First-principles data

In6AlAs2Sb5 (Cm), neutral In vacancy (site 4 of 6), 42-atom cell by PBEsol+SOC (remark: doubtful: the moment doesn't fit the electron count, so bands are partly filled on this k-mesh) => net spin moment of the cell 0.565 μB, largest spin moment on one atom 0.097 μB, largest orbital moment on one atom, in size 0.004 μB
Ca₃Sn₅GeP₆ (Cm) by HSE06 (remark: doubtful: it includes the strain energy of another functional's geometry) => energy of mixing from CaGe2P2 and CaSn2P2 in the R-3m structure 4.704 meV/atom
CaYPt₄Sn₂ (P6̄m2), Ag_Pt (next to 3 Ca, 4 Pt, 3 Sn and 1 Y), site fraction 1/16 by r2SCAN-L (remark: doubtful: it includes the strain energy of another functional's geometry) => substitution energy 0.98 eV
FePt₄Ni₇ (P1̄) by EAM (force field) (remark: without LO-TO splitting) => top optical phonon 282 cm⁻¹
Y₂InSn₂ (P4/mbm), Y_In×, 30-atom cell, μ_i = μ_i(pure element) by GAM (remark: doubtful: it includes the strain energy of another functional's geometry) => defect formation energy -1.82 eV
Co2PtNi2 (R-3m) by PBEsol => energy of formation 0.06 eV per atom
MgPd₃Cu₂ (101̄0) (P3̄m1), 14.7-Å-thick slab by r2SCAN-L => calculated band gap 0.00 eV
AgGa₃Al (101̄0) (P6₃mc), 5.1-Å-thick slab by HSE06 => calculated band gap 0.00 eV